DFT results

HfTiS4 in C2/m, holes by r²SCAN + spin-orbit coupling (remark: The undoped crystal's own electrons and holes change the coefficient by 10 μV/K or more up to 10¹⁸ per cm³ at 600 K and up to 10¹⁹ at 900 K, and the second set's often at heavier doping and lower temperature too. Those values hang on the gap, and on giving electrons and holes the same relaxation time. r2SCAN usually makes a gap too narrow. HSE06 gives these bands a gap of 1.09 eV) → thermoelectric power (TEP) at 300 K with doping of 1e+18 per cubic centimetre 584 μV K⁻¹, thermoelectric power (TEP) at 300 K with doping of 1e+19 per cubic centimetre 386 μV K⁻¹, thermoelectric power (TEP) at 300 K with doping of 1e+20 per cubic centimetre 190 μV K⁻¹, thermoelectric power (TEP) at 300 K with doping of 1e+21 per cubic centimetre 53 μV K⁻¹
monoclinic PdPb2Cl6 in #14, hole transport by r²SCAN + spin-orbit coupling → thermoelectric power (TEP) at 300 K with doping of 1e+18 per cubic centimetre 704 μV K⁻¹, thermoelectric power (TEP) at 300 K with doping of 1e+19 per cubic centimetre 505 μV K⁻¹, thermoelectric power (TEP) at 300 K with doping of 1e+20 per cubic centimetre 306 μV K⁻¹, thermoelectric power (TEP) at 300 K with doping of 1e+21 per cubic centimetre 107 μV K⁻¹
SnGe4Te4Se in R3m, electrons by r²SCAN + spin-orbit coupling (remark: The undoped crystal's own electrons and holes change the coefficient by 10 μV/K or more up to 10¹⁸ per cm³ at 600 K and up to 10¹⁹ at 900 K, and the second set's often at heavier doping and lower temperature too. Those values hang on the gap, and on giving electrons and holes the same relaxation time. r2SCAN usually makes a gap too narrow. HSE06 gives these bands a gap of 0.61 eV) → thermoelectric power (TEP) at 300 K with doping of 1e+18 per cubic centimetre -416 μV K⁻¹, thermoelectric power (TEP) at 300 K with doping of 1e+19 per cubic centimetre -227 μV K⁻¹, thermoelectric power (TEP) at 300 K with doping of 1e+20 per cubic centimetre -99 μV K⁻¹, thermoelectric power (TEP) at 300 K with doping of 1e+21 per cubic centimetre -56 μV K⁻¹
monoclinic CdHg2Se3 in #9, free carriers (electrons) by r²SCAN + spin-orbit coupling (remark: The undoped crystal's own electrons and holes change the coefficient by 10 μV/K or more up to 10¹⁸ per cm³ at 300 K, up to 10¹⁸ at 600 K and up to 10¹⁹ at 900 K, and the second set's often at heavier doping and lower temperature too. Those values hang on the gap, and on giving electrons and holes the same relaxation time. r2SCAN can close a real gap) → thermoelectric power (TEP) at 300 K with doping of 1e+18 per cubic centimetre -79 μV K⁻¹, thermoelectric power (TEP) at 300 K with doping of 1e+19 per cubic centimetre -43 μV K⁻¹
zeta-V2O5, free carriers (electrons) by HSE06 + spin-orbit coupling → thermoelectric power (TEP) at 300 K with doping of 1e+18 per cubic centimetre -626 μV K⁻¹, thermoelectric power (TEP) at 300 K with doping of 1e+19 per cubic centimetre -427 μV K⁻¹, thermoelectric power (TEP) at 300 K with doping of 1e+20 per cubic centimetre -231 μV K⁻¹, thermoelectric power (TEP) at 300 K with doping of 1e+21 per cubic centimetre -51 μV K⁻¹
orthorhombic Rb2PO3F in #62, hole transport by r²SCAN + spin-orbit coupling (remark: The holes are so heavy that they may hop rather than move in bands, which the calculation assumes) → thermoelectric power (TEP) at 300 K with doping of 1e+18 per cubic centimetre 718 μV K⁻¹, thermoelectric power (TEP) at 300 K with doping of 1e+19 per cubic centimetre 520 μV K⁻¹, thermoelectric power (TEP) at 300 K with doping of 1e+20 per cubic centimetre 322 μV K⁻¹, thermoelectric power (TEP) at 300 K with doping of 1e+21 per cubic centimetre 131 μV K⁻¹
La2Zr2O7 in C2/m, holes by r²SCAN + spin-orbit coupling → thermoelectric power (TEP) at 300 K with doping of 1e+18 per cubic centimetre 693 μV K⁻¹, thermoelectric power (TEP) at 300 K with doping of 1e+19 per cubic centimetre 495 μV K⁻¹, thermoelectric power (TEP) at 300 K with doping of 1e+20 per cubic centimetre 302 μV K⁻¹, thermoelectric power (TEP) at 300 K with doping of 1e+21 per cubic centimetre 133 μV K⁻¹
tetragonal VLaO4 in #125, hole transport by HSE06 + spin-orbit coupling → thermoelectric power (TEP) at 300 K with doping of 1e+18 per cubic centimetre 765 μV K⁻¹, thermoelectric power (TEP) at 300 K with doping of 1e+19 per cubic centimetre 566 μV K⁻¹, thermoelectric power (TEP) at 300 K with doping of 1e+20 per cubic centimetre 370 μV K⁻¹, thermoelectric power (TEP) at 300 K with doping of 1e+21 per cubic centimetre 181 μV K⁻¹
orthorhombic CsIOF4 in #62, free carriers (electrons) by r²SCAN + spin-orbit coupling (remark: The electrons are so heavy that they may hop rather than move in bands, which the calculation assumes) → thermoelectric power (TEP) at 300 K with doping of 1e+18 per cubic centimetre -719 μV K⁻¹, thermoelectric power (TEP) at 300 K with doping of 1e+19 per cubic centimetre -520 μV K⁻¹, thermoelectric power (TEP) at 300 K with doping of 1e+20 per cubic centimetre -322 μV K⁻¹, thermoelectric power (TEP) at 300 K with doping of 1e+21 per cubic centimetre -128 μV K⁻¹
hexagonal MoTe2 in #187, hole transport by r²SCAN + spin-orbit coupling (remark: The undoped crystal's own electrons and holes change the coefficient by 10 μV/K or more up to 10¹⁹ per cm³ at 900 K, and the second set's often at heavier doping and lower temperature too. Those values hang on the gap, and on giving electrons and holes the same relaxation time. r2SCAN usually makes a gap too narrow. HSE06 gives these bands a gap of 1.17 eV) → thermoelectric power (TEP) at 300 K with doping of 1e+18 per cubic centimetre 594 μV K⁻¹, thermoelectric power (TEP) at 300 K with doping of 1e+19 per cubic centimetre 397 μV K⁻¹, thermoelectric power (TEP) at 300 K with doping of 1e+20 per cubic centimetre 208 μV K⁻¹, thermoelectric power (TEP) at 300 K with doping of 1e+21 per cubic centimetre 60 μV K⁻¹
BaZnP2O7 in P-1, electrons by HSE06 + spin-orbit coupling → thermoelectric power (TEP) at 300 K with doping of 1e+18 per cubic centimetre -410 μV K⁻¹, thermoelectric power (TEP) at 300 K with doping of 1e+19 per cubic centimetre -219 μV K⁻¹, thermoelectric power (TEP) at 300 K with doping of 1e+20 per cubic centimetre -72 μV K⁻¹
monoclinic SrLiSbS3 in #14, hole transport by r²SCAN + spin-orbit coupling → thermoelectric power (TEP) at 300 K with doping of 1e+18 per cubic centimetre 555 μV K⁻¹, thermoelectric power (TEP) at 300 K with doping of 1e+19 per cubic centimetre 359 μV K⁻¹, thermoelectric power (TEP) at 300 K with doping of 1e+20 per cubic centimetre 177 μV K⁻¹, thermoelectric power (TEP) at 300 K with doping of 1e+21 per cubic centimetre 65 μV K⁻¹